First-principles data

At the DSH level, Sr₂H₃B₅O₁₁ (#5) shows a computed largest gap near EF of 9.803 eV and a computed energy gap between occupied and unoccupied states of 9.803 eV.
According to DSH, Cl substituting for S (Cl(S)) (site 1 of 4) in InYGeS₄ (#4) (1 in 16) has a computed largest gap near EF of 1.559 eV, a computed energy gap between occupied and unoccupied states of 1.559 eV, a net spin magnetic moment per cell of 1 μB and a largest local spin magnetic moment μ_spin of 0.233 μB.
According to PBEsol, Ge substituting for P (next to 2 Al and 2 In) in In5Al3P2As6 (Cm) (1 in 4) has a computed largest gap near EF of 0.399 eV and a computed energy gap between occupied and unoccupied states of 0.000 eV.
According to TM, a neutral Rb vacancy (site 1 of 3) in CsRb3Cd2Sn2 (Pm) (32-atom cell) (remark: doubtful: the moment doesn't fit the electron count, so bands are partly filled on this k-mesh) has a computed largest gap near EF of 0.235 eV and a computed energy gap between occupied and unoccupied states of 0.000 eV.
According to HSE06, Rb substituting for Ba (Rb(Ba)) in SrBaSi (#62) (1 in 8) has a computed largest gap near EF of 0.394 eV and a computed energy gap between occupied and unoccupied states of 0.000 eV.
According to HSE06, Cd substituting for Ag (Cd(Ag)) in GaHg₂AgS₄ (#121) (1 in 4) has a computed largest gap near EF of 1.081 eV and a computed energy gap between occupied and unoccupied states of 0.000 eV.
According to DD-RSH-CAM, Hf substituting for Y (Hf(Y)) in Lu₂Y₂La₂O₉ (#164) (1 in 6) has a computed largest gap near EF of 4.196 eV, a computed energy gap between occupied and unoccupied states of 1.927 eV, a net spin magnetic moment per cell of 1 μB and a largest local spin magnetic moment μ_spin of 0.047 μB.
According to PBEsol+D3(BJ), ZnCd₂MgTe₄ (#6) has a computed largest gap near EF of 0.967 eV and a computed energy gap between occupied and unoccupied states of 0.967 eV.
As measured, ZnSnP2 (chalcopyrite, I-42d) has a band gap of 1.45 eV (300 K, direct, undoped). According to DD-r2SCANH, F substituting for P (F(P)) in chalcopyrite zinc tin phosphide (1 in 16) has a computed largest gap near EF of 1.165 eV and a computed energy gap between occupied and unoccupied states of 1.165 eV.
At the LAK level, LuGe₂TaO₈ (#82) shows a computed largest gap near EF of 4.188 eV and a computed energy gap between occupied and unoccupied states of 4.188 eV.
Measurements on CuCNS (R3m) find an optical gap of 3.6 eV (β, p-type, absorption edge at 345 nm, diffuse reflectance). According to rVV10, 3R β-CuCNS has a computed largest gap near EF of 2.076 eV and a computed energy gap between occupied and unoccupied states of 2.076 eV.
When undoped Mo3Zn2O8 (P63mc) is measured, the band gap is 1.9 eV. According to HSE06, As substituting for O (As(O)) (next to 2 Mo and 1 Zn) in Mo₃Zn₂O₈ (#186) (1 in 16) (remark: doubtful: the cells may differ in a second way, such as a distortion that only some of them made, so their differences needn't come from the stated change) has a computed largest gap near EF of 0.724 eV.
At the HSE06 level, Br substituting for Li (Br(Li)) in FeLa₂LiO₆ (#148) (1 in 4) (remark: not the ground state; doubtful) shows a computed largest gap near EF of 1.694 eV.
According to PBEsol, Cd₄SeTe₃ (#38) has a computed largest gap near EF of 0.337 eV and a computed energy gap between occupied and unoccupied states of 0.337 eV.
According to DD-PBE0, MgRb₂Cl₂I₂ (#139) has a computed largest gap near EF of 5.921 eV and a computed energy gap between occupied and unoccupied states of 5.921 eV.
According to HSE06+D3(BJ), Ge substituting for Al (Ge(Al)) in AlGa₃Se₃S (#186) (1 in 6) has a computed largest gap near EF of 0.984 eV and a computed energy gap between occupied and unoccupied states of 0.000 eV.